Computed values

According to MVS, a Mg atom occupying an Au lattice site in purple plague (AuAl2) (1 in 8) has a density of states within about 0.4 eV of the Fermi energy of 0.258 states/eV per atom.

According to r2SCAN+D3(BJ)-ATM, a neutral vacant P site (site 2 of 2) in B4P2AsSb [R3m] (72-atom cell, from the pure elements) (remark: doubtful: it includes the strain energy of another functional's geometry) has a formation energy E_f of 5.80 eV.

At the GGA-PBEsol level, AgAsSe [Pnma] shows a volume per atom of 24.9 Å^3/atom.

According to HSE, a neutral vacant S site (site 2 of 5) in Pb7S5SeTe [Cm] (42-atom cell) has a theoretical largest spacing between adjacent energy levels near the Fermi level of 0.432 eV and a theoretical occupied-unoccupied gap of 0.406 eV.

According to r²SCAN, the cobalt platinum fluoride CoPtF6 [P-31c] has a cell length a of 4.885 Å and a unit cell dimension c of 9.178 Å.

According to r2SCAN+rVV10, a Ni atom occupying a Cd lattice site in wurtz-stannite Ag2CdSiS4 (1 in 4) has a M_tot per cell of 2 Bohr magnetons and a highest spin moment of any atom of 1.467 Bohr magnetons.

At the LDA level, a Rh atom occupying a Co lattice site in TaRuCoPt intermetallic [Pmmm] (1 in 8) (remark: doubtful: it includes the strain energy of another functional's geometry) shows a ΔE_sub of -0.42 eV.

According to GGA-PBEsol, rock-salt SrO [Fm-3m] has a cell length a of 5.134 Å. Experimentally, it has a = 5.14 Å.